Formula & Space group & Functional & Remark & net magnetic moment μ [μB/atom] \\
\hline
In3GaTe4 & I-42m & r²SCAN+rVV10 & - & 0.00 \\
LaNiSi2 & Cmcm & r2SCAN & - & 0.00 \\
Sc2Rh5BeB2 & P4/mbm & r2SCAN & - & 0.00 \\
antiperovskite Mg3AsN & - & r2SCAN & - & 0.00 \\
Ba3Mo2O8 & C2 & r²SCAN+U & - & 0.00 \\
RbErS2 & R-3m & r²SCAN+rVV10 & 4f moments left out & 0.00 \\
AgAu7Al2 & I4/mmm & r2SCAN & - & 0.00 \\
CuAlSeS & I212121 & r2SCAN & - & 0.00 \\
AgAsO2 & P21 & r2SCAN & - & 0.00 \\
alpha-arsenic telluride & - & r²SCAN+rVV10 & - & 0.00 \\
silver bismuth telluride & R-3m & r²SCAN+rVV10 & - & 0.00 \\
Ti4SiN2 & Cmcm & r2SCAN & - & 0.00 \\